First-principles data

trigonal ZrSiC₂ in P3m1
functional: DFT-HSE06
calculated band gap: 1.5 eV

trigonal KScCdF₆ in P312
functional: DFT-r2SCAN
remark: doubtful
hole mass (harmonic mean over directions): 7.250 m_e

trigonal ordered Cd₀.₇₅Hg₀.₂₅Se₀.₆₂₅Te₀.₃₇₅ in P3m1
functional: DFT-HSE06
mean electron effective mass: 0.07 electron masses

orthorhombic Pb₃SeTe₂ in Immm, -1% (001) biaxial strain
functional: DFT-PBEsol
energy relative to the unstrained cell: 1.856 meV/atom
mean in-plane stress, positive in tension: -0.953 GPa

orthorhombic YLuO₃ in Pnma, +4.5% (001) biaxial strain, out-of-plane dimension fixed
functional: DFT-r2SCAN
mean electronic relative permittivity: 4.085
long-wavelength refractive index (mean over directions): 2.021

monoclinic ordered PbSnSeTe₀.₅S₀.₅ in Cm, [010] axis strained by +1.6%, remaining dimensions unchanged
functional: PET-OMAD-S (machine-learned potential)
remark: without LO-TO splitting
highest zone-center phonon frequency: 159 cm⁻¹

rhombohedral CaPdCu₂ in R3m
functional: HISS
calculated band gap: 0.0 eV

hcp aluminium, -0.8% strain applied along the [0001] axis
functional: EAM (force field)
lowest optical phonon at the zone centre (negative if imaginary): 134.5 cm⁻¹

tetragonal AgScSiSe₄ in I4̄
functional: PET-MAD-S 1.6 (machine-learned potential)
remark: without LO-TO splitting
highest zone-center phonon frequency: 415 cm⁻¹

rhombohedral Hg₂Cu₃S₅ in R3m
functional: vdW-DF3-opt1
density of states within about 0.2 eV of the Fermi level: 0.641 states/eV per atom

tetragonal Al₄La in I4/mmm
functional: MS1
volume: 21 Å³ per atom

trigonal ordered Zr₁.₅Ti₀.₅BiSb in P3m1
functional: DFT-r2SCAN
remark: without LO-TO splitting
highest zone-center phonon frequency: 234 cm⁻¹

trigonal Zn₂Cd₄SeTe₅ in P3m1
functional: PET-MAD-S 1.6 (machine-learned potential)
volume: 32 Å³ per atom

CuYSe2 in P3m1
functional: DFT-PBEsol
calculated smallest direct gap: 0.286 eV

manganese aluminium boride MAB phase
functional: DFT-PBEsol
net magnetic moment: 0.1 μB per atom

cubic IrIn in Pm3̄m
functional: DFT-r2SCAN
density of states within about 0.4 eV of the Fermi level: 0.508 states/eV per atom
highest zone-centre vibration of the computed cell: 197.0 cm⁻¹

SrAg2Se2 in I4/mmm
functional: PBE0
calculated smallest direct gap: 1.917 eV

orthorhombic Hf₃MoSi₂ in Cmmm
functional: DFT-r2SCAN
density: 10.93 g/cm³
mean distance to the nearest neighbour: 2.790 Å
lattice constant a: 4.408 Å
lattice constant b: 12.97 Å
lattice constant c: 3.653 Å
mean distance from the Hf site to its 12 nearest neighbours: 2.930 Å

tetragonal ordered Cs₀.₅Rb₀.₅BrF in I4mm
functional: PET-MAD-S 1.6 (machine-learned potential)
bulk modulus: 21 GPa

rhombohedral ordered Cd₀.₈Hg₀.₂Se in R3m, at 8 GPa
functional: DFT-HSE06
lattice constant a: 4.181 Å
lattice constant c: 51.10 Å
density: 6.729 g/cm³
mean distance to the nearest neighbour: 2.557 Å

hexagonal scandium monoselenide (ScSe) in P6̄m2
functional: DFT-r2SCAN
elastic constant C13: 48.91 GPa
elastic constant C33: 211.6 GPa
elastic constant C44: 68.60 GPa
Poisson's ratio (Hill average): 0.228
longitudinal speed of sound in a polycrystal: 5.744 km/s
transverse speed of sound in a polycrystal: 3.409 km/s

Cu4AlGaS6 in Cm, +1.2% biaxial strain in the (001) plane
functional: DFT-r2SCAN
density of states within about 0.4 eV of the Fermi level: 0.523 states/eV per atom
energy relative to the unstrained cell: 2.470 meV/atom
mean in-plane stress, positive in tension: 1.844 GPa

Ag2Cu2Al7In in Fmm2
functional: vdW-DF2
volume: 20 Å³ per atom

rhombohedral Sr₂PtCo₃ in R3̄m
functional: DFT-PBEsol
lowest optical phonon at the zone centre (negative if imaginary): 59.12 cm⁻¹

Pd2Tl3 in P-3m1, -2.4% biaxial strain in the (10-10) plane, other dimensions held
functional: DFT-PBEsol
lowest optical phonon at the zone centre (negative if imaginary): 65.49 cm⁻¹

monoclinic SrGeSe₂ in Cm
functional: r2SCAN-L
hole mass (harmonic mean over directions): 0.354 m_e

tetragonal ordered ScW₀.₅Mo₀.₅ in P4mm
functional: DFT (LDA)
volume: 18 Å³ per atom

Zn3Ga3SbAs2S3 in Cm
functional: DFT-PBEsol
hole mass (harmonic mean over directions): 0.141 m_e
shear modulus (Hill average): 36.35 GPa
Young's modulus (Hill average): 92.36 GPa
highest zone-centre vibration of the computed cell: 310.6 cm⁻¹
energy of mixing from ZnGaAsS and ZnGaSbS in the R3m structure: 2.626 meV/atom
Poisson's ratio (Hill average): 0.271

ZnAsS in Pmn21
functional: DFT-PBEsol
bulk modulus: 73 GPa

TiNb2AlC2 in P63/mmc
functional: rev-vdW-DF2
remark: doubtful: it includes the strain energy of another functional's geometry
formation energy: -0.7 eV per atom

Zn3WN4 in I-42m
functional: DFT-PBEsol
formation energy: -0.3 eV per atom

trigonal Cu₂ZrP₂ in P3̄m1, [0001] axis strained by +4.5%, remaining dimensions unchanged
functional: r2SCAN+SOC
density of states within about 0.2 eV of the Fermi level: 0.149 states/eV per atom
energy relative to the unstrained cell: 21.63 meV/atom
uniaxial stress, positive in tension: 9.528 GPa